Simulation summary

According to r²SCAN, Y4Mg3In (Im-3m, cubic) has a formation energy of -0.3 eV/atom.

According to r²SCAN, K2Pd2Sb (P4/nmm, tetragonal) has a formation energy of -0.3 eV/atom.

According to r2SCAN+rVV10, Y2Pd6Al (C2/m) has a formation energy of -0.9 eV/atom.

At the r²SCAN level, Fe2Co3Ge (P-3m1) shows a formation energy of -0.2 eV/atom.